Calculated properties

[MoO(C5H7O2)(OH)2(H2O)](aq), distorted octahedral, doublet, ligand bound by 2 carbonyl O; ligand, in any protonation state: acetylacetonate by ωB97M-V/SMD//B3LYP-D4 with no outer waters → atomic spin population of molybdenum 0.98